Computed values

At the HSE06 level, 2H-LiNbSe2 shows a theoretical E_g (direct) of 1.76 eV, a theoretical density of 5.99 g cm⁻³ and a formation energy ΔE_cp relative to the most competing phases of -53 meV/atom.
At the r2SCAN with independent particles and G0W0's gap, where absorption reaches 1 per μm level, antifluorite K2O (gap: G0W0, wavelength: 589, thickness: 500) (remark: by direct transitions alone, 0.46 eV above the indirect gap) shows a photon energy at which the absorption coefficient reaches 1 μm⁻¹ of 4.15 eV.